Simulation summary

## Zr3Ti2Si3 [Fmm2, orthorhombic]
DFT-r2SCAN results
atomic volume: 18 Å^3/atom

## Sc2Ti2N3 [R-3m, rhombohedral]
DFT-r2SCAN results
modulus of rigidity (G): 130 GPa
tensile modulus: 320 GPa